Computed values

intermetallic MgAgCu2 (space group I-4m2, tetragonal), (100) face, slab thickness = 5.8 Å by r²SCAN+D4 → electronic DOS in a window of about ±0.2 eV centered on the Fermi energy 0.345 states/eV per atom
intermetallic Co3Sn7 (space group Im-3m, cubic), point defect Cd_Sn (7-fold site), 1-in-28 replacement by HSE06 hybrid DFT → electronic DOS in a window of about ±0.4 eV centered on the Fermi energy 0.291 states/eV per atom